At the SCAN level, HZO [P21212, no. 18] (remark: doubtful: it includes the strain energy of another functional's geometry) shows a total-energy difference E − E_P4/nbm of -20.83 meV per atom.